Calculated properties

[r2SCAN] single B atom inserted into amorphous TaN, in one cell, at the highest saddle of the easiest endless path, with nearby atoms N 2.03, Ta 2.08, Ta 2.13, Ta 2.26, Ta 2.27, Ta 2.28, Ta 2.53 Å away (remark: a learned potential made the glass): partial charge on boron from Bader analysis = -1.23 e, partial atomic volume Ω_B (rough estimate) = 12.6 Å^3, maximum atomic displacement in the host (occurring for N) = 0.99 Å
[r2SCAN on r2SCAN+rVV10 geometries] clean c-TaN(100) with a distorted structure, B atom (bonded to 3 Cl, and to N of the surface) of intact adsorbed BCl3, adsorbed at an areal density of 0.65/nm² (remark: the thin slab distorts; the surface is metastable, as it has a lower form; a bond of the surface opens): Bader effective charge of boron in the ground state = 2.08 e, Bader charge on core-ionised B, counting the hole's positive charge = 0.71 e, increase in the adsorbate's Bader electron population with the core hole (an overestimate of the charge transfer) = 1.16
[r2SCAN] beta-Si3N4 [P63/m], B on Si's site next to Ti on Si's site, charge -1, atom: B with 4 N at 1.56 to 1.67 Å, part of the defect: ground-state partial charge on boron from Bader analysis = 2.23 e
[r2SCAN] BN [F-43m, cubic], interstitial hydrogen atom adjacent to carbon substituting for boron, charge -2, atom: B with 3 N at 1.46 to 1.60 Å and 1 C at 1.59 Å, 1.6 Å from the defect: ground-state partial charge on boron from Bader analysis = 2.15 e, change in B Bader charge relative to the perfect crystal = -0.04 e
[r2SCAN] Mo2C [Pbcn, orthorhombic], interstitial boron atom, lowest-energy site, B coordinated by 6 Mo and 2 C: q_Bader(B) = -0.84 e, B Bader volume = 8.2 Å^3
[r2SCAN on r2SCAN+rVV10 geometries] clean Mo(110), B atom (in B2H5; bonded to 3 H and B, and to 3 Mo of the surface) of the adsorbed product of the step B2H6 → H* + B2H5* (B2H6 dissociates at its B-H bond), adsorbed at an areal density of 0.89/nm² (remark: the product may have lower forms): Bader effective charge of boron in the ground state = 0.77 e, Bader charge on core-ionised B, counting the hole's positive charge = -0.62 e, increase in the adsorbate's Bader electron population with the core hole (an overestimate of the charge transfer) = 1.02
[r2SCAN on r2SCAN+rVV10 geometries] bare (111) face of Cu2O, B atom (in B2H6; bonded to 3 H, and to O of the surface) of reacted B2H6 (rearranged), adsorbed at an areal density of 0.81/nm² (remark: another termination may be more stable; the surface is metastable, as it has a lower form; includes a rearrangement of the slab; other products may be lower): Bader effective charge of boron in the ground state = 1.94 e
[r2SCAN] NbSi2 [P6222], B trapped at a vacancy of Nb, B next to 4 Si: q_Bader(B) = -2.17 e, B Bader volume = 14.0 Å^3
[r2SCAN] MoSi2 [I4/mmm, tetragonal], interstitial boron atom, lowest-energy site, B coordinated by 4 Si and 4 Mo: q_Bader(B) = -2.16 e, B Bader volume = 11.8 Å^3
[r2SCAN on r2SCAN+rVV10 geometries] clean Ru(0001), B atom (bonded to 3 C, and to 3 Ru of the surface) of intact adsorbed BMe3, adsorbed at an areal density of 0.99/nm²: Bader effective charge of boron in the ground state = 1.69 e, Bader charge on core-ionised B, counting the hole's positive charge = -0.06 e, increase in the adsorbate's Bader electron population with the core hole (an overestimate of the charge transfer) = 0.91
[r2SCAN] an extra B atom in amorphous Ru80P20, relaxed from the largest voids, mean over sites (remark: a learned potential made the glass): Bader charge of B at its equilibrium site = -0.07 e, V_Bader(B) at the energy minimum = 6.8 Å^3, m_B at the local minimum = 0 Bohr magnetons, nearest-neighbour distance from B at its equilibrium position = 2.10 Å
[r2SCAN (VASP)] GaP [F-43m], B on Ga's site at the coherent twin boundary on (111), a rotation twin, charge 0: Bader charge on B at the site closest to the fault plane = 0.5 e, d_min(B–P) at the site closest to the fault plane = 2.070 Å, off-center displacement of B at the site closest to the fault plane = 0.01 Å, Bader charge of B far from the fault = 0.5 e, minimum B–P distance far from the fault plane = 2.066 Å, off-center displacement of B far from the fault = 0.00 Å
[r2SCAN on r2SCAN+rVV10 geometries] bare Al(111), B atom (in BH2; bonded to 2 H, and to 3 Al of the surface) of the adsorbed product of the step BH3 → BH2* + H*, coverage 0.91 per nm² (remark: the product may have lower forms): Bader effective charge of boron in the ground state = -0.55 e, Bader charge on core-ionised B, counting the hole's positive charge = -1.54 e, increase in the adsorbate's Bader electron population with the core hole (an overestimate of the charge transfer) = 0.78
[r2SCAN] GaN, sulfur substituting for nitrogen adjacent to boron substituting for gallium, charge +1, atom: B with 3 N at 1.59 to 1.60 Å and 1 S at 2.08 Å, part of the defect: ground-state partial charge on boron from Bader analysis = 2.12 e
[r2SCAN] single B atom inserted into amorphous TiSi, in one cell, at the highest saddle of the easiest endless path, with nearby atoms Si 1.96, Ti 2.06, Ti 2.21, Ti 2.28, Ti 2.33 Å away (remark: a learned potential made the glass): partial charge on boron from Bader analysis = -1.76 e, partial atomic volume Ω_B (rough estimate) = 9.7 Å^3, maximum atomic displacement in the host (occurring for Si) = 0.64 Å